HSE06-D3(BJ) on r2SCAN+rVV10 geometries gives AbC/BcA-stacked SnSSe over ZrSe2 (Se, Sn and S planes from the bottom up) (stacking listed bottom to top, anions in uppercase, layers strained to a common in-plane lattice constant) (remark: not checked against measurements; sensitive to the layer spacing, which this method didn't relax) an E_rel (reference: AbC AbC stacking) of 26.01 meV per unit cell.

HSE06-D3(BJ) on r2SCAN+rVV10 geometries predicts that a bilayer of ZrSSe (S-Zr-Se from the bottom) on HfSe2 midway between AbC AbC and AbC BcA stacking (sites lettered from the bottom, anions in capitals, strained to a common lattice) (remark: not checked against measurements; sensitive to the layer spacing, which this method didn't relax) has an E_rel (reference: AbC AbC stacking) of 39.89 meV per unit cell.

DFT (LDA) predicts that a parallel bilayer of CdBr2 midway between AbC AbC and AbC BcA stacking (sites lettered from the bottom, anions in capitals) (remark: not checked against measurements) has an E_rel (reference: AbC AbC stacking) of 13.69 meV per unit cell and an interlayer spacing d (between the facing atomic planes) of 3.161 Å.